r2SCAN + SOC gives orthorhombic C2H5Li2NO6S [Pna21] a valence-band spin-splitting energy of 0.00 meV and a conduction-band spin splitting of 0.00 meV. DFT (r2SCAN) predicts that the 119Sn Mössbauer parameters of tetragonal ScCu5Sn2 [P4/mmm] has a mean IS (vs. CaSnO3 or SnO2) of 1.52 mm/s. DFT (r2SCAN) gives orthorhombic Sr3Ga3Ge2 [Cmcm] a main component Vzz of the EFG tensor at Ge of -7.75 ×10²¹ V/m², a Ge-site field-gradient asymmetry parameter of 0.19, a magnitude of e²qQ/h at the Ge site of 36.7 MHz and a highest ν_NQR(Ge) of 6.10 MHz. r2SCAN shifted to the HSE06 gap predicts that CdIr2O6 [P-31m] has a refractive index n (λ → ∞) of 3.73, an ε_inf of 13.9, a real part of the complex refractive index at 589 nm of 2.50, a long-wavelength Δn of 1.924, a birefringence value (Δn) at λ = 589 nm of 1.941 and an energy at which direct absorption first reaches 1 per micrometre of 1.35 eV. DFT (r2SCAN) gives rhombohedral Sc [R-3m] a bulk modulus B0 of 56 GPa. When Sc (hexagonal, P63/mmc) is measured, the bulk modulus is 56.6 GPa. DFT (r2SCAN) predicts that monoclinic V3CrAl [C2/m] has a 44 component of the elastic stiffness tensor in Voigt notation of 75.7 GPa, a 55 component of the elastic stiffness tensor in Voigt notation of 62.8 GPa, a 66 component of the elastic stiffness tensor in Voigt notation of 74.0 GPa, a 15 component of the elastic stiffness tensor in Voigt notation of 2.2 GPa, a 25 component of the elastic stiffness tensor in Voigt notation of -3.3 GPa and a 35 component of the elastic stiffness tensor in Voigt notation of -3.2 GPa. DFT (r2SCAN) gives tetragonal Sr8Ag [I4/mmm] an interband ε2 at 3 eV of 2.6 and an interband ε2 at 5 eV of 1.8. DFT (r2SCAN) predicts that MgCrRh14 [P4/mmm] has a net spin moment of 0.00 Bohr magnetons per atom. r2SCAN+rVV10 gives triclinic C18H10FeN4 [P-1] an energy above the convex hull of 375 meV per atom, a crystal binding energy relative to isolated atoms of 5.42 eV/atom and a crystallographic density Dx of 1.59 g/cm³. DFT (r2SCAN) predicts that tetragonal Sr5Ni2Bi [I4/mcm] has an average Bader volume per Sr atom of 25.2 Å³, an average Bader volume per Ni atom of 38.1 Å³ and an average Bader volume per Bi atom of 63.1 Å³. r2SCAN+rVV10 predicts that monoclinic C20H15BrO3S [P21] has a ΔEf of -0.10 eV/atom. DFT (r2SCAN) gives rhombohedral YH2Cl [R-3m] a non-SOC r2SCAN band gap of 2.04 eV. r2SCAN+U predicts that monoclinic Rb4Fe2O5 [C2/c] has a net spin moment of 0.00 Bohr magnetons per atom. DFT (r2SCAN) gives orthorhombic ZrRhSi3 [Cmmm] a R at λ = 450 nm of 48 %, a R at λ = 550 nm of 51 %, a R at λ = 633 nm of 49 % and a R at λ = 650 nm of 49 %. DFT (r2SCAN) gives orthorhombic GaSnO(BO3) [Pnma] an energy offset between the first and second valence bands of 0.23 eV. r2SCAN+U gives triclinic Sr2ZrVO6 [P-1] a density-of-states mass of conduction electrons of 3.7 m_e, a conduction band effective density of states Nc at 300 K of 1.8e+20 cm^-3, an energy separation to the next conduction band of the same spin of 0.03 eV, a hole effective mass mp* of 23 m_e, a valence-band density-of-states effective mass of 16 m_e and a hole effective density of states (Nv) at 300 K of 1.6e+21 cm^-3.